Computed values

Calculations on the fcc Ir Σ9 (221)[1-10] symmetrical tilt grain boundary containing Co (boundary loaded with 1.13 solute atoms per nm²) with PBEsol (remark: the same calculation in r2SCAN missed its lab check) yield a segregation energy from its most stable site in bulk Ir (negative if bound) (most stable site) of -0.04 eV.